Computed values

compound & symmetry & method & calculated band gap E$_{g}$ [eV] \\
\hline
rhombohedral KZrTe$_{2}$ & R3m & HSE06 & 0.00 \\